Relaxed structures from a DFT study of these cases:
- B on Si's site with added H near the interface of HfO2 on Si(001)
- B on Si's site near the interface of HfO2 on Si(001)

They can include metastable forms and reference structures, such as a clean host or a free molecule. Learned potentials proposed many of the starting structures, and made any amorphous part.

A periodic cell (BH5Hf39O90Si103, charge -2), relaxed in r2SCAN:
238
Lattice="10.8885 0 0 0 10.8885 0 -0.3885 -0.5417 31.6355" pbc="T T T"
O 1.3 9.306 0.146
O 1.158 4.101 0.267
Si 7.609 8.348 0.387
Si 0.145 10.45 0.41
Si 5.326 10.675 0.428
Si 2.385 3.041 0.553
Si 7.408 3.151 0.733
Si 5.801 4.949 0.725
Si 10.847 5.153 0.665
Si 2.365 8.185 0.697
Si 1.219 1.273 1.697
Si 9.302 9.448 1.692
Si 6.506 1.304 1.838
Si 9.269 3.994 1.933
Si 3.949 4.082 1.933
Si 6.67 6.764 1.905
Si 3.9 9.467 1.888
Si 1.119 6.71 1.98
Si 7.99 -0.049 3.111
Si 10.698 2.569 3.149
Si 2.529 -0.03 3.204
Si 5.257 8.093 3.239
Si 10.602 8.117 3.207
Si 5.191 2.628 3.286
Si 2.565 5.412 3.292
Si 8.012 5.436 3.317
Si 1.161 3.976 4.542
Si 6.645 9.487 4.54
Si 3.852 1.292 4.643
Si 9.332 1.27 4.555
Si 6.575 4.034 4.61
Si 3.895 6.777 4.648
Si 1.139 9.459 4.557
Si 9.365 6.769 4.667
Si 5.271 -0.066 5.936
Si 10.682 -0.075 5.936
Si 7.977 2.661 5.918
Si 10.747 5.376 5.947
Si 2.512 2.674 5.973
Si 5.194 5.37 6.013
Si 2.483 8.079 5.983
Si 7.972 8.139 5.96
Si 1.143 1.302 7.296
Si 6.605 1.329 7.308
Si 9.35 4.021 7.272
Si 6.608 6.763 7.296
Si 3.887 9.465 7.279
Si 9.361 9.457 7.334
Si 3.719 4.114 7.411
Si 1.273 6.579 7.405
B 2.383 5.234 8.499
Si 2.543 -0.041 8.632
Si 5.207 2.714 8.647
Si 8.01 5.412 8.623
Si 10.75 8.052 8.649
Si 5.293 8.166 8.64
Si 8.008 -0.019 8.676
Si 10.726 2.707 8.657
H 3.145 5.981 9.226
Si 1.279 4.136 9.866
Si 3.882 1.321 10.018
Si 9.38 1.361 10.021
Si 6.641 4.058 9.971
Si 9.369 6.742 10.034
Si 1.194 9.473 9.99
Si 6.622 9.5 10.034
Si 4.164 7.003 10.288
Si -0.125 -0.007 11.331
Si 2.53 2.724 11.327
Si 8.022 2.749 11.338
Si -0.106 5.39 11.343
Si 5.228 -0.036 11.378
Si 5.344 5.371 11.415
Si 7.958 8.082 11.354
Si 2.544 8.18 11.41
Si 6.58 1.436 12.621
Si 9.365 9.491 12.582
Si 3.938 4.011 12.719
Si 1.245 6.752 12.734
Si 1.204 1.363 12.763
Si 9.408 4.063 12.763
Si 6.648 6.729 12.811
Si 3.891 9.498 12.802
Si 7.997 0.05 13.783
Si 10.705 8.146 13.935
Si 5.274 2.699 14.127
Si 2.676 5.413 14.09
Si 5.232 8.082 14.117
Si 2.546 0.021 14.18
Si -0.11 2.735 14.155
Si 8.05 5.369 14.188
Si 6.688 9.601 15.132
Si 9.251 1.326 15.279
Si 9.5 6.778 15.404
Si 1.128 9.436 15.396
Si 1.33 4.104 15.518
Si 3.975 1.32 15.58
Si 6.618 4.019 15.586
Si 3.958 6.729 15.635
Si 8.132 8.355 16.398
Si 10.343 -0.278 16.525
Si 2.009 7.645 16.621
Si 5.572 -0.014 16.734
Si 0.366 5.899 16.704
Si 7.695 2.29 16.757
Si 2.938 2.982 16.892
Si 5.174 5.205 17.087
O 9.184 9.506 17.192
O 6.66 1.1 17.33
O 7.023 7.655 17.33
O 4.053 4.037 17.61
H 8.393 2.842 17.949
O 10.611 0.431 18.006
H 2.201 8.103 18.018
O 5.033 9.891 17.973
O 0.01 5.446 18.227
O 2.388 2.357 18.32
O 5.775 5.759 18.525
Hf 5.99 8.005 18.996
Hf 9.233 10.239 19.275
Hf 0.999 1.402 19.433
O 7.716 8.999 19.411
O 1.685 10.306 19.542
O 3.921 7.894 19.578
Hf 3.69 10.001 19.688
O 10.584 2.85 19.777
O 8.088 0.901 19.878
O 4.323 1.071 19.933
Hf 10.13 4.874 19.945
O 8.593 6.169 19.853
O 5.966 3.02 20.032
Hf 3.925 3.181 20.146
O 10.114 8.762 20.298
Hf 6.829 4.975 20.415
O 2.475 4.574 20.476
O 8.504 3.787 20.623
O 5.486 9.75 20.635
O 6.521 7.143 20.73
O 10.491 0.391 20.769
Hf 6.247 0.921 20.761
O 4.813 5.078 21.029
O 2.076 1.976 21.061
Hf 3.344 6.631 21.125
Hf 8.381 7.863 21.161
Hf 9.216 2.027 21.355
O 0.345 5.287 21.542
Hf 0.863 9.597 21.465
O 1.521 7.659 21.574
O 2.957 10.081 21.631
O 7.621 9.91 21.897
O 7.325 1.956 22.173
O 4.027 2.908 22.211
Hf 1.673 3.817 22.269
O 4.426 7.676 22.328
O 9.142 6.368 22.424
O 6.9 4.965 22.476
O 5.251 0.507 22.643
O -0.223 2.834 22.553
Hf 3.205 0.892 22.719
Hf 5.699 9.132 22.745
O 3.038 5.446 22.929
O 10.189 8.751 22.854
Hf 0.166 6.777 22.995
Hf 5.019 4.539 23.197
O 7.41 7.972 23.245
O 1.074 -0.232 23.255
O 9.22 0.779 23.411
O 2.045 2.271 23.677
Hf 8.623 9.763 23.715
Hf 7.836 6.018 24.011
Hf 0.212 1.493 24.08
Hf 6.796 1.499 24.082
O 0.868 5.053 24.062
O 1.648 7.74 24.343
O 5.988 3.252 24.366
O 6.666 10.368 24.43
O 3.312 -0.232 24.481
O 5.729 5.996 24.513
O 9.943 6.666 24.842
O 4.968 8.599 24.756
Hf 2.624 5.999 24.95
O 3.668 4.246 25.095
O 8.548 4.428 25.22
Hf 1.667 9.593 25.257
O 0.254 2.872 25.539
O 5.138 1.354 25.605
O 8.849 9.622 25.71
O 0.733 0.415 25.79
O 7.99 1.519 25.773
Hf 10.523 4.818 25.772
O 7.658 7.053 25.839
Hf 4.787 10.288 25.892
Hf 5.682 7.266 26.095
Hf 4.378 3.001 26.418
O 3.669 6.841 26.49
O 1.421 5.675 26.554
Hf 9.419 7.782 26.571
O 0.348 8.729 26.712
O 3.054 9.509 26.778
Hf 7.807 3.285 26.857
O 5.948 4.176 26.899
O 6.227 9.201 27.055
Hf 8.009 -0.141 27.324
Hf 0.482 1.832 27.359
O 2.512 2.694 27.353
O 9.785 3.391 27.36
O 9.899 6.003 27.517
O 4.506 0.321 27.95
O 9.822 0.504 27.865
O 7.107 1.693 28.038
Hf 2.366 6.678 28.133
O 6.125 6.726 28.11
O 8.91 8.905 28.218
O 1.439 0.228 28.549
O 7.835 4.322 28.746
O 3.691 5.274 28.669
Hf -0.067 9.728 28.7
O 4.742 2.941 28.778
Hf 3.126 9.94 28.816
Hf 5.867 4.884 28.893
Hf 10.107 4.633 29.03
O 1.633 8.47 28.99
O 0.537 2.979 29.093
O 6.932 -0.462 29.201
Hf 2.512 3.616 29.173
O 1.218 5.373 29.188
O 4.336 8.392 29.198
Hf 6.33 8.466 29.197
Hf 5.647 1.159 29.301
O 7.461 7.331 30.485
O 10.215 10.239 30.521
O 4.401 -0.08 30.625
O 2.764 2.413 30.747
O 5.352 4.857 30.799
H 7.221 2.267 30.878
O 9.772 5.1 30.918
H 2.63 6.972 31.169
O 6.045 8.978 31.548

A periodic cell (BH5Hf39O90Si103, charge -2), relaxed in r2SCAN:
238
Lattice="10.8885 0 0 0 10.8885 0 -0.3885 -0.5417 31.6355" pbc="T T T"
O 1.325 9.332 0.143
O 1.194 4.129 0.254
Si 7.632 8.357 0.384
Si 0.167 10.472 0.416
Si 5.34 10.68 0.431
Si 2.411 3.058 0.551
Si 7.443 3.167 0.739
Si 5.833 4.966 0.735
Si 10.876 5.171 0.666
Si 2.385 8.209 0.703
Si 1.242 1.3 1.699
Si 9.323 9.461 1.69
Si 6.529 1.317 1.832
Si 9.305 4.012 1.944
Si 3.973 4.1 1.931
Si 6.714 6.777 1.915
Si 3.918 9.489 1.903
Si 1.143 6.729 1.983
Si 8.013 -0.034 3.108
Si 2.55 0.007 3.215
Si 10.74 2.6 3.167
Si 5.287 8.105 3.236
Si 10.618 8.129 3.212
Si 5.219 2.648 3.285
Si 2.583 5.419 3.294
Si 8.067 5.461 3.343
Si 9.355 1.292 4.546
Si 1.156 9.483 4.54
Si 6.669 9.503 4.529
Si 1.174 4.024 4.579
Si 6.61 4.053 4.609
Si 3.914 6.79 4.632
Si 3.875 1.333 4.657
Si 9.438 6.766 4.711
Si 10.695 -0.059 5.931
Si 5.302 -0.041 5.922
Si 8.024 2.694 5.921
Si 2.523 8.13 5.938
Si 7.991 8.142 5.936
Si 2.539 2.728 5.997
Si 5.216 5.38 6.007
Si 0.015 5.482 6.055
Si 9.419 4.071 7.241
Si 1.163 1.326 7.285
Si 6.635 1.347 7.289
Si 6.631 6.776 7.284
Si 3.924 9.485 7.25
Si 9.341 9.477 7.316
Si 3.758 4.162 7.468
Si 1.535 6.795 7.654
Si 2.546 -0.05 8.601
Si 5.236 2.708 8.634
Si 10.754 2.737 8.647
Si 8.019 5.399 8.596
H 2.391 7.857 8.619
Si 5.207 8.069 8.633
Si 7.98 -0.033 8.664
B 2.587 5.323 8.691
Si 10.702 8.1 8.659
Si 3.746 6.624 9.834
Si 1.342 4.165 9.869
Si 3.879 1.31 9.989
Si 9.38 1.36 9.99
Si 6.647 4.067 9.963
Si 9.341 6.744 10.011
Si 6.576 9.45 9.991
Si 1.206 9.472 9.969
Si -0.123 -0.007 11.311
Si 2.531 2.707 11.332
Si 8.019 2.738 11.319
Si -0.113 5.389 11.325
Si 5.249 5.411 11.29
Si 2.568 8.084 11.29
Si 7.932 8.073 11.345
Si 5.218 -0.06 11.353
Si 6.581 1.409 12.599
Si 9.353 9.488 12.553
Si 3.947 4.021 12.684
Si 9.398 4.054 12.737
Si 1.242 6.761 12.697
Si 3.872 9.435 12.738
Si 1.199 1.339 12.751
Si 6.593 6.701 12.755
Si 7.988 0.03 13.786
Si 10.687 8.14 13.926
Si 2.545 -0.043 14.137
Si -0.118 2.722 14.145
Si 5.268 2.683 14.104
Si 2.651 5.395 14.065
Si 8.002 5.36 14.146
Si 5.22 8.064 14.114
Si 6.683 9.576 15.131
Si 9.245 1.311 15.276
Si 9.47 6.753 15.377
Si 1.122 9.416 15.395
Si 3.962 1.281 15.541
Si 1.321 4.083 15.507
Si 6.606 4.011 15.57
Si 3.924 6.708 15.619
Si 8.127 8.333 16.405
Si 10.335 10.596 16.534
Si 1.986 7.617 16.634
Si 5.56 -0.029 16.73
Si 0.342 5.864 16.695
Si 7.683 2.28 16.758
Si 2.927 2.951 16.877
Si 5.158 5.191 17.084
O 9.187 9.48 17.195
O 6.64 1.094 17.321
O 7.009 7.644 17.333
O 4.055 3.997 17.584
O 10.598 0.421 18.011
H 8.376 2.825 17.954
H 2.163 8.056 18.039
O 5.023 9.881 17.97
O -0.016 5.429 18.221
O 2.374 2.328 18.3
O 5.75 5.746 18.522
Hf 5.982 7.998 19.004
Hf 9.23 10.229 19.287
Hf 0.996 1.396 19.439
O 7.713 8.989 19.41
O 1.681 10.298 19.543
O 3.915 7.891 19.578
Hf 3.688 10 19.693
O 10.581 2.843 19.778
O 8.087 0.896 19.879
O 4.327 1.067 19.93
O 8.587 6.158 19.855
O 5.969 3.014 20.037
Hf 10.125 4.865 19.954
Hf 3.929 3.174 20.163
O 10.111 8.752 20.308
Hf 6.828 4.965 20.423
O 2.478 4.569 20.474
O 8.504 3.78 20.634
O 5.487 9.742 20.634
O 6.516 7.132 20.73
O 10.489 0.382 20.774
Hf 6.248 0.912 20.767
O 4.814 5.071 21.038
O 2.08 1.974 21.059
Hf 3.346 6.628 21.132
Hf 8.375 7.855 21.166
Hf 9.217 2.017 21.364
O 0.347 5.286 21.542
Hf 0.864 9.593 21.473
O 1.525 7.656 21.576
O 2.958 10.077 21.633
O 7.625 9.906 21.894
O 7.324 1.948 22.18
O 4.031 2.903 22.218
Hf 1.673 3.817 22.274
O 4.429 7.675 22.331
O 9.147 6.368 22.425
O 6.904 4.962 22.481
O 5.249 0.498 22.644
O -0.221 2.833 22.553
Hf 3.203 0.884 22.73
Hf 5.7 9.132 22.754
O 3.039 5.444 22.932
O 10.2 8.753 22.864
Hf 0.171 6.776 23
Hf 5.021 4.54 23.206
O 7.414 7.97 23.243
O 1.084 -0.224 23.253
O 9.227 0.777 23.408
O 2.046 2.274 23.679
Hf 8.627 9.762 23.718
Hf 7.843 6.016 24.018
Hf 0.215 1.495 24.087
Hf 6.801 1.498 24.094
O 0.872 5.054 24.065
O 1.656 7.742 24.344
O 5.986 3.25 24.371
O 6.675 10.367 24.427
O 3.318 -0.231 24.488
O 5.739 5.998 24.516
O 9.95 6.668 24.845
O 4.974 8.602 24.76
Hf 2.629 6.002 24.958
O 3.677 4.251 25.099
O 8.557 4.43 25.224
Hf 1.671 9.591 25.268
O 0.264 2.876 25.542
O 5.149 1.351 25.614
O 8.856 9.626 25.711
O 0.739 0.418 25.791
O 8.001 1.522 25.774
Hf 10.531 4.822 25.78
O 7.667 7.059 25.838
Hf 4.789 10.288 25.904
Hf 5.692 7.268 26.101
Hf 4.394 3.006 26.423
O 3.68 6.844 26.492
O 1.43 5.682 26.56
Hf 9.428 7.786 26.577
O 0.356 8.732 26.712
O 3.058 9.513 26.786
Hf 7.82 3.288 26.868
O 5.963 4.182 26.899
O 6.232 9.203 27.058
Hf 8.019 -0.138 27.33
Hf 0.495 1.837 27.364
O 2.525 2.7 27.355
O 9.799 3.398 27.363
O 9.906 6.008 27.52
O 9.831 0.511 27.867
O 4.513 0.322 27.958
O 7.115 1.694 28.04
Hf 2.386 6.689 28.145
O 6.137 6.731 28.113
O 8.922 8.914 28.22
O 1.448 0.234 28.549
O 7.849 4.325 28.749
O 3.707 5.279 28.676
Hf -0.06 9.737 28.712
O 4.758 2.946 28.775
Hf 3.132 9.947 28.832
Hf 5.881 4.889 28.9
Hf 10.122 4.641 29.037
O 1.636 8.479 28.994
O 0.55 2.986 29.095
O 6.938 -0.459 29.202
Hf 2.524 3.623 29.177
O 1.233 5.382 29.188
O 4.33 8.381 29.188
Hf 6.329 8.469 29.205
Hf 5.656 1.164 29.309
O 7.476 7.342 30.478
O 10.229 10.258 30.525
O 4.406 -0.088 30.62
O 2.787 2.415 30.741
O 5.384 4.869 30.805
H 7.243 2.295 30.879
O 9.79 5.114 30.92
H 2.66 7.002 31.177
O 6.054 8.978 31.546

A periodic cell (BH5Hf39O90Si103, charge -1, net moment 1 μB), relaxed in r2SCAN:
238
Lattice="10.8885 0 0 0 10.8885 0 -0.3885 -0.5417 31.6355" pbc="T T T"
O 1.317 9.362 0.158
O 1.178 4.167 0.264
Si 7.615 8.384 0.388
Si 0.148 10.494 0.407
Si 5.339 10.713 0.434
Si 2.391 3.092 0.546
Si 7.425 3.186 0.742
Si 5.807 4.977 0.723
Si 10.855 5.205 0.658
Si 2.38 8.239 0.708
Si 1.22 1.338 1.676
Si 9.307 9.486 1.69
Si 6.516 1.342 1.849
Si 9.282 4.043 1.936
Si 3.959 4.112 1.941
Si 6.657 6.803 1.894
Si 3.908 9.527 1.903
Si 1.128 6.757 1.978
Si 7.998 -0.014 3.115
Si 2.538 0.067 3.185
Si 10.714 2.619 3.153
Si 5.259 8.131 3.243
Si 10.611 8.164 3.2
Si 5.203 2.664 3.3
Si 2.573 5.452 3.288
Si 8.001 5.478 3.303
Si 9.342 1.314 4.546
Si 6.652 9.52 4.536
Si 1.141 9.556 4.499
Si 1.195 4.011 4.552
Si 6.587 4.072 4.614
Si 3.904 6.8 4.649
Si 9.353 6.813 4.641
Si 3.858 1.35 4.671
Si 5.278 -0.04 5.931
Si 10.69 -0.026 5.929
Si 7.996 2.694 5.918
Si 10.71 5.389 5.894
Si 2.512 8.223 5.881
Si 2.541 2.748 6.026
Si 5.209 5.396 6.025
Si 7.973 8.17 5.954
Si 1.016 6.955 7.136
Si 1.162 1.336 7.293
Si 6.626 1.338 7.298
Si 9.377 4.039 7.285
Si 6.623 6.789 7.294
Si 3.913 9.486 7.289
Si 9.325 9.526 7.314
Si 3.819 4.13 7.504
H 2.027 5.981 8.132
Si 2.553 -0.029 8.62
Si 8.014 5.418 8.614
Si 7.971 -0.014 8.674
Si 5.267 2.689 8.662
Si 10.775 2.74 8.67
Si 5.206 8.063 8.664
Si 10.668 8.168 8.668
B 2.762 5.198 8.884
Si 3.904 1.302 10.015
Si 9.394 1.356 10
Si 1.369 4.113 9.951
Si 6.673 4.058 9.982
Si 3.856 6.578 9.952
Si 9.374 6.73 10.021
Si 6.588 9.45 10.005
Si 1.233 9.476 9.988
Si -0.114 -0.023 11.326
Si 8.043 2.73 11.341
Si -0.091 5.378 11.345
Si 2.59 8.068 11.306
Si 7.956 8.066 11.346
Si 5.24 -0.068 11.373
Si 2.557 2.667 11.383
Si 5.309 5.376 11.366
Si 6.598 1.404 12.616
Si 9.367 9.476 12.569
Si 3.962 4.001 12.724
Si 1.255 6.753 12.71
Si 3.892 9.428 12.75
Si 1.215 1.306 12.779
Si 9.417 4.046 12.755
Si 6.637 6.702 12.79
Si 8.003 0.022 13.798
Si 10.704 8.131 13.941
Si 5.291 2.669 14.133
Si 2.665 5.39 14.082
Si 5.236 8.057 14.129
Si 2.561 -0.069 14.163
Si -0.102 2.706 14.157
Si 8.031 5.348 14.175
Si 6.696 9.572 15.142
Si 9.258 1.301 15.288
Si 9.487 6.749 15.397
Si 1.135 9.399 15.418
Si 1.332 4.073 15.513
Si 3.975 1.27 15.555
Si 6.625 4.004 15.592
Si 3.939 6.7 15.631
Si 8.133 8.325 16.421
Si 10.345 10.586 16.547
Si 5.571 -0.036 16.743
Si 0.353 5.85 16.709
Si 2 7.6 16.65
Si 7.702 2.271 16.776
Si 2.933 2.941 16.884
Si 5.167 5.183 17.094
O 9.194 9.472 17.198
O 6.655 1.086 17.327
O 7.008 7.633 17.334
O 4.061 3.99 17.575
O 10.6 0.417 18.015
H 8.402 2.809 17.97
O 5.026 9.873 17.97
H 2.176 8.034 18.056
O -0.008 5.412 18.226
O 2.371 2.32 18.297
O 5.75 5.742 18.529
Hf 5.982 7.993 19.015
Hf 9.231 10.228 19.295
Hf 0.998 1.393 19.45
O 7.715 8.986 19.407
O 1.68 10.292 19.542
O 3.916 7.885 19.578
Hf 3.685 9.995 19.7
O 10.58 2.837 19.782
O 8.088 0.895 19.881
O 4.332 1.06 19.928
O 8.585 6.153 19.851
O 5.973 3.011 20.036
Hf 10.121 4.859 19.963
Hf 3.936 3.168 20.181
O 10.113 8.746 20.305
Hf 6.83 4.958 20.433
O 2.48 4.56 20.477
O 8.505 3.775 20.646
O 5.488 9.731 20.632
O 6.519 7.127 20.737
O 10.489 0.378 20.778
Hf 6.25 0.9 20.771
O 4.815 5.064 21.044
O 2.084 1.968 21.065
Hf 3.342 6.621 21.133
Hf 8.38 7.852 21.168
Hf 9.214 2.011 21.374
O 0.349 5.282 21.543
Hf 0.862 9.586 21.475
O 1.524 7.651 21.576
O 2.956 10.072 21.635
O 7.624 9.906 21.89
O 7.317 1.944 22.182
O 4.039 2.892 22.228
Hf 1.67 3.813 22.278
O 4.426 7.67 22.331
O 9.143 6.359 22.421
O 6.902 4.953 22.488
O 5.246 0.485 22.645
O -0.22 2.83 22.555
Hf 3.201 0.877 22.737
Hf 5.699 9.123 22.753
O 3.037 5.44 22.932
O 10.192 8.747 22.856
Hf 0.166 6.773 23
Hf 5.019 4.536 23.213
O 7.416 7.97 23.243
O 1.079 -0.234 23.259
O 9.228 0.776 23.401
O 2.044 2.268 23.682
Hf 8.625 9.763 23.716
Hf 7.839 6.016 24.017
Hf 0.213 1.49 24.089
Hf 6.791 1.496 24.094
O 0.868 5.051 24.063
O 1.646 7.74 24.344
O 5.985 3.252 24.389
O 6.677 10.364 24.43
O 3.309 -0.238 24.492
O 5.732 5.999 24.514
O 9.942 6.667 24.842
O 4.971 8.601 24.757
Hf 2.623 6.001 24.952
O 3.67 4.25 25.095
O 8.551 4.43 25.218
Hf 1.664 9.589 25.267
O 0.255 2.873 25.542
O 5.139 1.347 25.604
O 8.862 9.627 25.708
O 0.733 0.414 25.796
O 7.999 1.524 25.768
Hf 10.523 4.818 25.774
O 7.659 7.057 25.84
Hf 4.785 10.285 25.901
Hf 5.683 7.266 26.098
Hf 4.387 3.004 26.415
O 3.668 6.847 26.488
O 1.419 5.677 26.553
Hf 9.419 7.785 26.574
O 0.354 8.723 26.724
O 3.055 9.506 26.789
Hf 7.808 3.295 26.857
O 5.949 4.192 26.897
O 6.231 9.206 27.054
Hf 8.014 -0.13 27.319
O 2.515 2.703 27.348
Hf 0.486 1.839 27.364
O 9.785 3.397 27.362
O 9.899 6.006 27.516
O 4.503 0.33 27.949
O 9.824 0.51 27.865
O 7.105 1.704 28.027
Hf 2.356 6.689 28.128
O 6.126 6.739 28.113
O 8.909 8.912 28.218
O 1.439 0.236 28.554
O 7.835 4.331 28.746
O 3.688 5.295 28.671
Hf -0.067 9.736 28.702
O 4.741 2.955 28.767
Hf 3.125 9.948 28.821
Hf 5.866 4.896 28.888
Hf 10.104 4.643 29.03
O 1.637 8.48 29.002
O 0.539 2.991 29.094
O 6.936 -0.444 29.196
Hf 2.514 3.634 29.164
O 1.214 5.386 29.185
O 4.354 8.423 29.22
Hf 6.343 8.483 29.191
Hf 5.645 1.172 29.292
O 7.466 7.358 30.492
O 10.209 10.261 30.519
O 4.41 -0.043 30.636
O 2.776 2.45 30.748
O 5.352 4.864 30.795
H 7.233 2.298 30.891
O 9.769 5.138 30.915
H 2.657 7.026 31.189
O 6.06 9.018 31.566

A periodic cell (BH5Hf39O90Si103, charge -1, net moment 1 μB), relaxed in r2SCAN:
238
Lattice="10.8885 0 0 0 10.8885 0 -0.3885 -0.5417 31.6355" pbc="T T T"
O 1.338 9.319 0.154
O 1.227 4.129 0.257
Si 7.65 8.355 0.383
Si 0.176 10.457 0.411
Si 5.364 10.68 0.428
Si 2.432 3.046 0.543
Si 7.463 3.153 0.733
Si 5.853 4.953 0.731
Si 0.009 5.159 0.654
Si 2.396 8.182 0.683
Si 1.26 1.282 1.69
Si 9.339 9.451 1.699
Si 6.549 1.308 1.835
Si 9.336 3.992 1.917
Si 3.994 4.086 1.929
Si 6.729 6.768 1.91
Si 3.942 9.451 1.872
Si 1.153 6.719 1.983
Si 8.026 -0.043 3.114
Si 2.567 -0.046 3.179
Si 10.751 2.58 3.156
Si 5.298 8.091 3.238
Si 10.64 8.127 3.218
Si 5.236 2.633 3.278
Si 2.604 5.418 3.285
Si 8.108 5.446 3.297
Si 9.374 1.279 4.546
Si 6.679 9.49 4.534
Si 3.893 1.272 4.607
Si 1.199 4.006 4.552
Si 6.665 4.038 4.553
Si 3.915 6.788 4.645
Si 1.175 9.472 4.558
Si 9.424 6.775 4.693
Si 5.303 -0.066 5.924
Si 10.714 -0.057 5.936
Si 2.531 2.63 5.918
Si 8.025 2.67 5.91
Si 5.326 5.403 5.916
Si -0.067 5.403 5.998
Si 2.507 8.098 5.992
Si 7.999 8.145 5.954
Si 4.094 3.852 7.139
Si 1.162 1.329 7.306
Si 6.672 1.294 7.285
Si 9.383 4.041 7.269
Si 6.628 6.789 7.306
Si 3.913 9.481 7.276
Si 9.37 9.477 7.324
Si 1.288 6.68 7.494
H 3.109 4.857 8.129
Si 2.552 -0.032 8.62
Si 8.019 5.421 8.614
Si 8.012 -0.052 8.672
Si 5.327 2.632 8.665
Si 10.762 2.758 8.667
Si 5.195 8.08 8.662
Si 10.724 8.11 8.666
B 2.354 5.62 8.876
Si 1.261 4.231 9.946
Si 3.745 6.694 9.948
Si 3.872 1.333 10.007
Si 9.377 1.378 9.998
Si 6.644 4.094 9.976
Si 9.345 6.766 10.03
Si 1.198 9.506 9.995
Si 6.57 9.472 10.003
Si 10.748 0.012 11.33
Si 2.521 2.749 11.332
Si 8.012 2.759 11.334
Si 5.23 5.418 11.316
Si 5.215 -0.033 11.367
Si 10.724 5.418 11.393
Si 2.553 8.148 11.355
Si 7.923 8.096 11.351
Si 6.571 1.434 12.611
Si 9.338 9.507 12.571
Si 3.927 4.04 12.709
Si 1.223 6.789 12.726
Si 1.19 1.37 12.752
Si 9.359 4.073 12.78
Si 6.575 6.732 12.764
Si 3.867 9.492 12.776
Si 7.976 0.055 13.798
Si 10.67 8.166 13.95
Si 5.258 2.704 14.119
Si 2.635 5.424 14.084
Si 5.203 8.092 14.13
Si 2.529 0.001 14.161
Si -0.134 2.742 14.158
Si 7.966 5.383 14.172
Si 6.671 9.601 15.141
Si 9.231 1.332 15.291
Si 9.447 6.775 15.392
Si 1.108 9.445 15.409
Si 1.304 4.104 15.515
Si 3.951 1.313 15.558
Si 6.582 4.033 15.593
Si 3.91 6.733 15.634
Si 8.106 8.354 16.422
Si 10.318 -0.273 16.548
Si 1.968 7.64 16.642
Si 5.545 -0.007 16.741
Si 0.322 5.882 16.704
Si 7.671 2.303 16.774
Si 2.908 2.975 16.89
Si 5.138 5.213 17.1
O 9.172 9.497 17.2
O 6.627 1.116 17.325
O 6.979 7.663 17.333
O 4.028 4.027 17.588
O 10.582 0.436 18.02
H 8.366 2.848 17.968
H 2.145 8.073 18.048
O 5.002 9.9 17.967
O -0.028 5.438 18.224
O 2.355 2.338 18.3
O 5.735 5.764 18.532
Hf 5.969 8.01 19.024
Hf 9.221 10.238 19.3
O 7.708 8.993 19.411
Hf 0.987 1.405 19.452
O 1.668 10.305 19.543
O 3.902 7.899 19.579
Hf 3.673 10.008 19.698
O 10.57 2.85 19.784
O 8.077 0.905 19.883
O 4.318 1.072 19.933
O 8.573 6.162 19.852
O 5.963 3.022 20.033
Hf 10.111 4.871 19.962
Hf 3.925 3.18 20.18
O 10.106 8.756 20.307
Hf 6.821 4.969 20.434
O 2.471 4.572 20.481
O 8.496 3.786 20.646
O 5.481 9.742 20.627
O 6.509 7.139 20.743
O 10.479 0.388 20.782
Hf 6.238 0.915 20.77
O 4.807 5.073 21.046
O 2.074 1.979 21.066
Hf 3.334 6.63 21.134
Hf 8.373 7.86 21.171
Hf 9.205 2.022 21.375
O 0.34 5.289 21.544
Hf 0.854 9.593 21.476
O 1.516 7.658 21.578
O 2.947 10.081 21.634
O 7.621 9.906 21.892
O 7.309 1.953 22.183
O 4.033 2.898 22.227
Hf 1.662 3.82 22.28
O 4.416 7.681 22.332
O 9.138 6.365 22.422
O 6.896 4.957 22.488
O 5.242 0.49 22.645
O -0.229 2.837 22.56
Hf 3.196 0.883 22.737
Hf 5.696 9.128 22.753
O 3.033 5.447 22.933
O 10.188 8.751 22.859
Hf 0.162 6.778 23.002
Hf 5.013 4.54 23.214
O 7.412 7.973 23.248
O 1.074 -0.23 23.261
O 9.218 0.781 23.405
O 2.038 2.272 23.681
Hf 8.62 9.765 23.72
Hf 7.836 6.017 24.019
Hf 0.208 1.493 24.09
Hf 6.791 1.499 24.097
O 0.866 5.054 24.063
O 1.645 7.743 24.346
O 5.976 3.252 24.39
O 6.671 10.367 24.43
O 3.309 -0.234 24.492
O 5.731 6.001 24.516
O 9.941 6.667 24.844
O 4.97 8.6 24.759
Hf 2.623 6.005 24.954
O 3.667 4.253 25.094
O 8.551 4.428 25.22
Hf 1.665 9.591 25.268
O 0.259 2.873 25.544
O 5.143 1.347 25.609
O 8.859 9.625 25.71
O 0.731 0.414 25.795
O 7.999 1.523 25.772
Hf 10.524 4.817 25.774
O 7.659 7.054 25.843
Hf 4.789 10.284 25.901
Hf 5.684 7.267 26.102
Hf 4.393 3.008 26.412
O 3.672 6.839 26.494
O 1.421 5.676 26.554
Hf 9.419 7.782 26.576
O 0.352 8.725 26.724
O 3.059 9.502 26.787
Hf 7.813 3.291 26.862
O 5.956 4.19 26.899
O 6.233 9.204 27.056
Hf 8.018 -0.133 27.323
Hf 0.492 1.834 27.365
O 2.522 2.701 27.35
O 9.791 3.392 27.363
O 9.901 6.003 27.517
O 9.829 0.505 27.87
O 4.507 0.324 27.952
O 7.11 1.7 28.033
Hf 2.363 6.676 28.134
O 6.133 6.733 28.115
O 8.91 8.907 28.221
O 1.446 0.227 28.551
O 3.696 5.284 28.685
Hf -0.059 9.729 28.7
O 4.752 2.951 28.77
O 7.843 4.326 28.75
Hf 3.134 9.937 28.821
Hf 5.874 4.89 28.894
Hf 10.111 4.634 29.03
O 1.646 8.469 28.997
O 0.546 2.979 29.097
O 6.943 -0.449 29.198
Hf 2.522 3.618 29.171
O 1.22 5.371 29.183
O 4.368 8.416 29.221
Hf 6.359 8.474 29.195
Hf 5.648 1.165 29.295
O 7.496 7.337 30.484
O 10.231 10.234 30.527
O 4.43 -0.065 30.64
O 2.802 2.404 30.736
O 5.386 4.858 30.808
H 7.269 2.278 30.881
O 9.801 5.109 30.922
H 2.641 6.96 31.152
O 6.091 8.989 31.558
